{"formula": "a-Ga0.7P0.3O1.8/Si heterojunction", "xc": "dielectric-dependent PBE0", "remark": "a learned potential made the glass; this method failed its lab check", "computed Eg of the dielectric [eV]": 6.659}
{"formula": "Ni3Si/Si(111) metal-semiconductor junction, with interfacial Sn", "xc": "r2SCAN", "interfacial energy [J m-2]": 0.61}